{"compound": "Al₃Au₂HfIrTi₂", "space_group": "Amm2", "method": "hybrid DFT (HSE06)", "E_f [eV/atom]": -0.7}
{"compound": "HfN₄NbZr₂", "space_group": "Pmmm", "method": "hybrid DFT (HSE06)", "remark": "doubtful: it includes the strain energy of another functional's geometry", "E_f [eV/atom]": -1.6}
{"compound": "MgZrGa2", "space_group": "P4/mmm", "method": "DFT (r2SCAN)", "E_f [eV/atom]": -0.5}
{"compound": "ZnSeO4", "space_group": "I41/a", "method": "SCAN", "remark": "doubtful: it includes the strain energy of another functional's geometry", "E_f [eV/atom]": -1.0, "experiment": "ZnSeO4 (phase not stated): formation enthalpy -674 kJ/mol, or -1.16 eV/atom"}
{"compound": "InSbO3", "space_group": "R3m", "method": "DFT (r2SCAN)", "E_f [eV/atom]": -1.6}
{"compound": "CrMo₂Os₆Si₃", "space_group": "Immm", "method": "DFT (r2SCAN)", "E_f [eV/atom]": 0.0}
{"compound": "Cu2NiGeS4", "space_group": "I-4", "method": "DFT (r2SCAN)", "E_f [eV/atom]": -0.4}
{"compound": "C₅Ti₄W", "space_group": "I4/m", "method": "DFT (LDA)", "remark": "doubtful: it includes the strain energy of another functional's geometry", "E_f [eV/atom]": -0.8}
{"compound": "P₄SbSc₅", "space_group": "Immm", "method": "optB86b-vdW", "remark": "doubtful: it includes the strain energy of another functional's geometry", "E_f [eV/atom]": -1.4}
{"compound": "GeInO₃", "space_group": "P3̄1m", "method": "MACE-MPA-0 (machine-learned potential)", "E_f [eV/atom]": -1.6}
{"compound": "low cristobalite (O₂Si)", "method": "TM", "E_f [eV/atom]": -2.8, "experiment": "formation enthalpy -907.6 kJ/mol (α-cristobalite, 298.15 K)"}
{"compound": "GeMgO₂S₂Zn₂", "space_group": "Pmm2", "method": "DFT (PBEsol)", "E_f [eV/atom]": -1.1}
{"compound": "Al₂Ga₂SrZn₂", "space_group": "R3̄m", "method": "hybrid DFT (HSE06)", "remark": "doubtful: it includes the strain energy of another functional's geometry", "E_f [eV/atom]": -0.2}
{"compound": "Ca₄Cd₄Ge₃Si", "space_group": "I4mm", "method": "PET-OMat-S (machine-learned potential)", "E_f [eV/atom]": -0.4}
{"compound": "C₂SbTi₄Zn", "space_group": "P6̄m2", "method": "DFT (PBEsol)", "E_f [eV/atom]": -0.7}
{"compound": "LaY2Cu", "space_group": "P4mm", "method": "WC", "E_f [eV/atom]": 0.0}
{"compound": "Ag2Al2SeS3", "space_group": "C2", "method": "DFT (r2SCAN)", "E_f [eV/atom]": -0.9}
{"compound": "BaLi₂P₂", "space_group": "I4/mmm", "method": "WC", "E_f [eV/atom]": -0.9}
{"compound": "HfSi", "space_group": "Fm3̄m", "method": "DFT (r2SCAN)", "E_f [eV/atom]": -0.6, "experiment": "HfSi (Pnma): formation enthalpy -142 kJ/mol (298 K)"}
{"compound": "PdRuSi₂", "space_group": "P4/mmm", "method": "SG4", "E_f [eV/atom]": -0.5}
{"compound": "BiCsKScTe₄", "space_group": "P2/m", "method": "SCAN", "E_f [eV/atom]": -1.0}
{"compound": "Hg₃MgS₄", "space_group": "P4̄3m", "method": "PET-OMAD-S (machine-learned potential)", "E_f [eV/atom]": -0.5}
{"compound": "Mn2InP2", "space_group": "Cmmm", "method": "PET-OMat-S (machine-learned potential)", "remark": "not the ground state", "E_f [eV/atom]": -0.1}
{"compound": "Ba₆GeO₂Sn", "space_group": "Fm3̄m", "method": "MACE-MPA-0 (machine-learned potential)", "E_f [eV/atom]": -1.4}
{"compound": "Ca2SnSe2S2", "space_group": "Pbam", "method": "hybrid DFT (HSE06)", "E_f [eV/atom]": -1.5}
{"compound": "GeO2", "space_group": "Pnma", "method": "MS-B86bl", "E_f [eV/atom]": -1.5, "experiment": "GeO2 (phase not stated): formation enthalpy -537.5 kJ/mol (298 K)"}
{"compound": "OSb₂Se₂", "space_group": "Cmc2₁", "method": "vdW-DF2", "E_f [eV/atom]": -0.6}
{"compound": "Br₆CaSr₂", "space_group": "R3̄m", "method": "r²SCAN+rVV10", "E_f [eV/atom]": -2.5}
{"compound": "Nb₃Pd", "space_group": "Cmmm", "method": "DFT (LDA)", "E_f [eV/atom]": -0.2}
{"compound": "MoSe3", "space_group": "Im-3", "method": "DFT (r2SCAN)", "E_f [eV/atom]": -0.3}
{"compound": "Sr2AuGa3", "space_group": "P-6m2", "method": "SevenNet-0 (machine-learned potential)", "E_f [eV/atom]": -0.6}
{"compound": "AgGe₂PdSr", "space_group": "I4̄m2", "method": "r²SCAN+SOC", "E_f [eV/atom]": -0.5}